- oxygen interstitial (O_i) in low-density amorphous InGaZnO₄, density 5.53 g/cc: hybrid DFT (HSE06) (remark: a learned potential made the glass; not checked against measurements, and a related check on crystals missed) site-to-site standard deviation of the 0/-2 thermodynamic transition level 0.26 eV, σ[ε(0/-2) − E_V] over sites 0.32 eV